Computed values

According to ωB97X-D3(BJ), the gas-phase ligand exchange Ni(dmap)2 + AlH3 → NiH(dmap) + AlH2(dmap) (dmap: 1-dimethylamino-2-propoxide) has a Ni-H bond length in the first product (bond formed by the reaction) of 1.56 Å, a MBO(Ni–H) for the new bond in the first product of 0.95, a Ni Hirshfeld charge (first product) of 0.26 e, a length of the new aluminum–oxygen bond in the second reaction product of 1.75 Å, a Mayer bond order (MBO) of the newly formed Al–O bond in the second product of 1.46 and a q_Hirshfeld(Al) in product 2 of 0.37 e.